Calculated properties

At the r2SCAN+rVV10 level, the (100) cubic perovskite YRh₃B surface shows a surface energy of 2.5 J/m².

According to r2SCAN+rVV10, the (101) surface of ThPtGe2Si [I4mm] has a surface energy of 1.3 J/m².

At the r2SCAN level, the (100) Cs₂Li₅Pt₁₀ surface [Amm2, orthorhombic] (alternative termination) shows a surface energy of 0.7 J/m².

According to r2SCAN, the (111) β-thorium diarsenide surface has a surface energy of 0.8 J/m².

At the r2SCAN+rVV10 level, the (001) Li₈HgCd₃Cl₁₆ surface [Pm, monoclinic] shows a surface energy of 0.1 J/m².

At the r2SCAN level, the (110) surface of MgAu2 [I4/mmm] shows a surface energy of 0.8 J/m².

According to r2SCAN, the (10-11) ReSiB₂P₃ surface [P6₃mc, hexagonal] (remark: may be polar) has a surface energy of 2.1 J/m².

According to r2SCAN+rVV10, the (001) LaPdBi surface [P-4m2, tetragonal] has a surface energy of 0.9 J/m².

According to r2SCAN+rVV10, the (20-21) BaMg₂I₆ surface [P-31m, trigonal] (remark: perhaps lowered by a distortion) has a surface energy of 0.1 J/m².

At the r2SCAN+rVV10 level, the (0001) TaAsS₂ surface [R-3m, rhombohedral] shows a surface energy of 0.2 J/m².

According to r2SCAN, the (111) surface of YAg [Pm-3m] has a surface energy of 1.2 J/m².

At the r2SCAN level, the (10-12) Zr₅CuSn₃ surface [P6₃/mcm, hexagonal] shows a surface energy of 1.6 J/m².

According to r2SCAN+rVV10, the (001) LaRu₂Si₂ surface [I4/mmm, tetragonal] has a surface energy of 1.6 J/m².

According to r2SCAN, the (11-20) Hf₂IrPt₅ surface [P-62m, hexagonal] has a surface energy of 2.1 J/m².

According to r2SCAN+rVV10, the (0001) Rb₂BaTe₂ surface [P-3m1, trigonal] has a surface energy of 0.2 J/m².

At the r2SCAN level, the (101) LiSiBO₄ surface [I-4, tetragonal] (remark: may be polar) shows a surface energy of 1.3 J/m².

At the PBE level, the (111) ZrZn₂Al surface [Fm-3m, cubic] (alternative termination) shows a surface energy of 0.8 J/m².

At the r2SCAN level, the (001) LuYTi₄Si₂ surface [Amm2, orthorhombic] shows a surface energy of 0.9 J/m².

According to r2SCAN, the (10-10) Nb₅Ga₄ surface [P6₃/mcm, hexagonal] has a surface energy of 2.0 J/m².

At the PBE level, the (0001) surface of CsPt2Si [R-3m] (another cut) shows a surface energy of 0.6 J/m².

At the r2SCAN+rVV10 level, the (0001) 2H-tungsten diselenide surface shows a surface energy of 0.2 J/m².

According to r2SCAN, the (001) surface of CsLaRh4Ge4 [P4/mmm] (another cut) has a surface energy of 0.5 J/m².

According to r2SCAN, the (10-10) surface of Mg3Au [P63/mmc] has a surface energy of 0.9 J/m².

At the r2SCAN level, the (021) surface of MgSO4 [Pnma] shows a surface energy of 0.6 J/m².

At the r2SCAN level, the (11-20) La₃Mg₃Ni₂Au surface [P-62m, hexagonal] (treated as non-magnetic) shows a surface energy of 0.9 J/m².

According to r2SCAN+rVV10, the (131) Na₃Mg₂SbO₆ surface [C2/m, monoclinic] has a surface energy of 1.1 J/m².

At the r2SCAN+rVV10 level, the (100) Ba₃PN surface [Pnma, orthorhombic] (remark: perhaps lowered by a distortion) shows a surface energy of 0.7 J/m².

According to r2SCAN+rVV10, the (110) La₃SnS surface [Pm-3m, cubic] has a surface energy of 0.7 J/m².

At the PBE level, the (10-10) Ba₂Pt surface [P6₃/mmc, hexagonal] (remark: perhaps lowered by a distortion) shows a surface energy of 0.1 J/m².

At the PBE level, the (11-21) KAu₅ surface [P6/mmm, hexagonal] shows a surface energy of 0.6 J/m².

According to r2SCAN+rVV10, the (101) YCuS₂ surface [Pnma, orthorhombic] has a surface energy of 0.7 J/m².

At the r2SCAN level, the (110) LuAc₂Mg surface [Fm-3m, cubic] shows a surface energy of 0.8 J/m².